Simulation summary

| Compound | Case | Method | Remark | Y 3d5/2 core-level shift with respect to the substrate line [eV] |
|---|---|---|---|---|
| bare bixbyite Y2O3(111) | surface Y atom (bonded to 5 O, and to Cl of the adsorbate; 0.9 Å below the adsorbate-free surface's top heavy atom; one of 3 alike) beside reacted SiMe3Cl (split into C3H9Si (on O and Y) and Cl (on Y)), coverage 0.52 per nm² | PBEsol ΔSCF on r2SCAN+rVV10 geometries | its lab check passed, but had no case like this; other products may be lower; less sure for a transition metal in a compound | 0.24 |